Simulation summary

- CuAl$_2$Se$_3$Cl [Cm]: TPSS (remark: doubtful: it includes the strain energy of another functional's geometry) formation energy -0.82 eV per atom
- Mo$_2$GeSi$_3$ [C2], in the Ti$_2$GeSi$_3$ lattice: r²SCAN+rVV10 density of states within about 0.2 eV of the Fermi level 0.111 states/eV per atom
- Mg$_2$SiGeSe$_6$ [R3]: HSE12s theoretical smallest direct gap 1.311 eV, hole mass (harmonic mean over directions) 0.478 m_e
- LaInS$_2$ [R$\bar{3}$m]: DFT-PBEsol density 4.777 g/cm³, mean distance to the nearest neighbour 2.950 Å, lattice constant a 4.187 Å, lattice constant c 21.83 Å, mean distance from the La site to its 6 nearest neighbours 2.866 Å